When Hf₅ZrN₆ (C2/m, no. 12) is calculated with DFT-r2SCAN, the colour parameter L* is 97, the a* (CIELAB colour) is -1, the CIE b* is 6 and the chroma C* is 6.

When LaIr₂SnSb (P4/nmm, no. 129) is calculated with DFT-r2SCAN, the colour parameter L* is 71, the a* (CIELAB colour) is -2, the CIE b* is 0.00 and the chroma C* is 2.

We ran DFT-r2SCAN on Cu₃Al₂ (R3̄m, no. 166) and found that its colour parameter L* is 83, its a* (CIELAB colour) is 0.00, its CIE b* is -1 and its chroma C* is 1.

When CaYIn2 (P4/mmm) is calculated with DFT-r2SCAN, the colour parameter L* is 83, the a* (CIELAB colour) is -2, the CIE b* is -2 and the chroma C* is 3.

When SrAgAu (Pnma, no. 62) is calculated with DFT-r2SCAN, the colour parameter L* is 82, the a* (CIELAB colour) is -3, the CIE b* is -3 and the chroma C* is 4.

We ran DFT-r2SCAN on L21 Ni₂NbAl and found that its colour parameter L* is 74, its a* (CIELAB colour) is 1, its CIE b* is -3 and its chroma C* is 3.

We ran DFT-r2SCAN on CoNi2Pt (I-4m2) and found that its colour parameter L* is 86, its a* (CIELAB colour) is -1, its CIE b* is 1 and its chroma C* is 2.

When Pt₂Ga₃ (P3̄m1, no. 164) is calculated with DFT-r2SCAN, the colour parameter L* is 76, the a* (CIELAB colour) is -4, the CIE b* is -1 and the chroma C* is 4.

We ran DFT-r2SCAN on Hf₃NiCu₂Zn₃ (P6̄2m, no. 189) and found that its colour parameter L* is 81, its a* (CIELAB colour) is -4, its CIE b* is 1 and its chroma C* is 4.

We ran DFT-r2SCAN on YAgAu (I4mm) and found that its colour parameter L* is 78, its a* (CIELAB colour) is -2, its CIE b* is 5 and its chroma C* is 5.

When La3NiAu3 (Imm2) is calculated with DFT-r2SCAN, the colour parameter L* is 78, the a* (CIELAB colour) is 2, the CIE b* is 2 and the chroma C* is 3.

We ran DFT-r2SCAN on Y₂NiAuC (P4/mmm, no. 123) and found that its colour parameter L* is 73, its a* (CIELAB colour) is 6, its CIE b* is -4 and its chroma C* is 7.

We ran DFT-r2SCAN on La₆Mg₂₃Ir (Fm3̄m, no. 225) and found that its colour parameter L* is 87, its a* (CIELAB colour) is -1, its CIE b* is 7 and its chroma C* is 7.

When BaAg₁₀Ga₂ (Fmmm, no. 69) is calculated with DFT-r2SCAN, the colour parameter L* is 90, the a* (CIELAB colour) is 1, the CIE b* is 5 and the chroma C* is 5.

We ran DFT-r2SCAN on HfNbNi6 (P-6m2) and found that its colour parameter L* is 84, its a* (CIELAB colour) is -2, its CIE b* is 0.00 and its chroma C* is 2.

We ran DFT-r2SCAN on CuAu7 (Fm-3m) and found that its colour parameter L* is 80, its a* (CIELAB colour) is 13, its CIE b* is 12 and its chroma C* is 18.